Simulation summary

Calculations on tetragonal In₂AuSe₄ (I4̄, no. 82) with r2SCAN+rVV10 yield a per-atom electron population of the occupied Au(5d) states of 9.5, an occupied Au 5d band centre relative to EF of -3.41 eV, a per-atom electron population of the occupied In(5s) states of 1.0, an occupied In 5s band centre relative to EF of -5.96 eV, a per-atom electron population of the occupied In(5p) states of 1.6 and a per-atom electron population of the occupied Se(4p) states of 4.5.
Calculations on monoclinic Sc₆GeS₃ (P2₁/m, no. 11) with r2SCAN yield a per-atom electron population of the occupied S(3p) states of 4.7 and an occupied S 3p band centre relative to EF of -5.36 eV.
With r2SCAN+U, we obtain for orthorhombic MnBaO₄ (P2₁2₁2₁, no. 19) a per-atom electron population of the occupied Ba(5p) states of 5.9, a centroid of the occupied Ba 5p PDOS (E_VBM = 0) of -11.23 eV, a per-atom electron population of the occupied Mn(3d) states of 4.8, a centroid of the occupied Mn 3d PDOS (E_VBM = 0) of -5.15 eV, a per-atom electron population of the occupied O(2p) states of 4.8 and a centroid of the occupied O 2p PDOS (E_VBM = 0) of -3.33 eV.
With r2SCAN+rVV10, we obtain for tetragonal AgRb₄I₅ (I4, no. 79) a per-atom electron population of the occupied Rb(4p) states of 6.0, a centroid of the occupied Rb 4p PDOS (E_VBM = 0) of -9.96 eV, a per-atom electron population of the occupied Ag(4d) states of 10, a centroid of the occupied Ag 4d PDOS (E_VBM = 0) of -2.08 eV, a per-atom electron population of the occupied I(5p) states of 5.7 and a centroid of the occupied I 5p PDOS (E_VBM = 0) of -1.08 eV.
Calculations on monoclinic Sn₃PdY₂ (Cm, no. 8) with r2SCAN yield a per-atom electron population of the occupied Y(4d) states of 2.1, an occupied Y 4d band centre relative to EF of -2.06 eV, a per-atom electron population of the occupied Pd(4d) states of 9.3, an occupied Pd 4d band centre relative to EF of -3.41 eV, a per-atom electron population of the occupied Sn(5s) states of 1.4 and an occupied Sn 5s band centre relative to EF of -7.68 eV.
Calculations on LaAu3Sn (Cmcm) with r2SCAN yield a per-atom electron population of the occupied La(5d) states of 2.1, an occupied La 5d band centre relative to EF of -2.80 eV, a per-atom electron population of the occupied La(4f) states of 0.2, an occupied La 4f band centre relative to EF of -2.25 eV, a per-atom electron population of the occupied Au(5d) states of 9.6 and an occupied Au 5d band centre relative to EF of -4.80 eV.
With r2SCAN+rVV10, we obtain for NiCoSe4 (P2/m) a per-atom electron population of the occupied Ni(3d) states of 8.6, an occupied Ni 3d band centre relative to EF of -2.63 eV, a per-atom electron population of the occupied Co(3d) states of 7.7, an occupied Co 3d band centre relative to EF of -1.76 eV, a per-atom electron population of the occupied Se(4p) states of 4.3 and an occupied Se 4p band centre relative to EF of -3.53 eV.
Calculations on Fr2RbAlCl6 (Fm-3m) with r2SCAN+rVV10 yield a per-atom electron population of the occupied Rb(4p) states of 6.0, a centroid of the occupied Rb 4p PDOS (E_VBM = 0) of -8.63 eV, a per-atom electron population of the occupied Al(3p) states of 1.6, a per-atom electron population of the occupied Cl(3p) states of 5.6 and a centroid of the occupied Cl 3p PDOS (E_VBM = 0) of -1.19 eV.